## InAlO$_{3}$ [R3c, #161], -0.5% biaxial strain parallel to (10$\bar{1}$0)
DFT (LDA) results
CBM effective mass: 0.28 mₑ

## ordered Sr$_{0.5}$Ca$_{0.5}$ZrO$_{3}$ [Imm2, #44]
DFT (LDA) results
CBM effective mass: 0.70 mₑ

## ordered In$_{0.5}$Ga$_{0.25}$Al$_{0.25}$P$_{0.5}$As$_{0.5}$ [Pm, #6]
DFT-PBE results
CBM effective mass: 0.05 mₑ

## PbZrO3 [I4/mcm]
GLLB-SC results
CBM effective mass: 0.37 mₑ

## ordered Zn$_{0.5}$Hg$_{0.5}$S [P$\bar{4}$m2, #115]
PBEsol+D3(BJ) results
CBM effective mass: 0.08 mₑ

## LiNbO3 [C2/m], -0.5% uniaxial strain along [010]
r2SCAN+rVV10 results
CBM effective mass: 1.32 mₑ

## B$_{3}$N$_{2}$P [Cm, #8]
mBJ results
CBM effective mass: 0.51 mₑ

## ScLuO3 [P21/m]
DFT (LDA) results
CBM effective mass: 1.14 mₑ

## MgZn5STe5 [P3m1]
DFT-r2SCAN results
CBM effective mass: 0.22 mₑ

## Sc$_{3}$AlO$_{6}$ [Cm, #8], constrained to the Ga$_{3}$AlO$_{6}$ lattice
DFT-PBEsol results
remark: doubtful
CBM effective mass: 1.66 mₑ

## ordered Ba$_{0.8}$Ca$_{0.2}$O [I4/mmm, #139]
DFT-PBE results
CBM effective mass: 0.53 mₑ

## CuBS$_{2}$ [I$\bar{4}$2d, #122], +1.2% biaxial strain parallel to (001)
DFT-PBEsol results
CBM effective mass: 0.43 mₑ

## ordered In$_{0.75}$Ga$_{0.25}$P [R3m, #160], (0001) biaxial strain, ε$_{∥}$ = -2.4%, ε$_{⊥}$ = 0
PBEsol+D3(BJ) results
CBM effective mass: 0.11 mₑ

## ordered GaTe$_{0.25}$Se$_{0.5}$S$_{0.25}$ [P3m1, #156]
PBE+D3(BJ) results
CBM effective mass: 0.12 mₑ

## Li$_{2}$TaPO$_{6}$ [R$\bar{3}$, #148]
DFT-PBE results
CBM effective mass: 1.18 mₑ

## Pb3SSeTe [P3m1]
DFT (LDA) results
remark: doubtful: the gap is so narrow that the bands may be inverted
CBM effective mass: 0.10 mₑ